| Crystal | Symmetry | Case | Theory | Result |
|---|---|---|---|---|
| TaAs | P6̄m2 | C-for-As substitution, +1.5% equibiaxial strain parallel to (0001), C doping level 5.56% | DFT-PBE | lattice constant a 3.468 Å; cell parameter along the c axis 3.406 Å; ⟨d⟩ from the doped site to its 6 NNs 2.424 Å; atomic volume change ΔΩ/Ω0 -1.141 % |
| SnSe₂ | Fdd2 | - | DFT-PBEsol | directionally averaged hole effective mass (harmonic mean) 0.316 m_e |